crystal & space group & system & method & lowest optical phonon at the zone centre (negative if imaginary) [cm⁻¹] \\
\hline
C₁₄H₁₀Br₄FeS₉ & No. 2 & at 4 GPa & r2SCAN+D3(BJ) & 32.23 \\
Sc₆IrCo & No. 139 & - & PET-OMat-S (machine-learned potential) & 113.6 \\
Ti₅Ru₃ & No. 229 & - & DFT-PBEsol & 162.2 \\
Ca₄Au₂O & No. 11 & - & MACE-MPA-0 (machine-learned potential) & -30.11 \\
Fe₃Ni₂ & No. 166 & - & MACE-MPA-0 (machine-learned potential) & 67.85 \\
Sn₂GeZnSe₄ & No. 6 & - & rVV10 & 29.60 \\
TiInSn & No. 63 & - & PET-MAD-S 1.6 (machine-learned potential) & 54.14 \\
BaSr₂CaSb₂O & No. 107 & - & MACE-MPA-0 (machine-learned potential) & 50.40 \\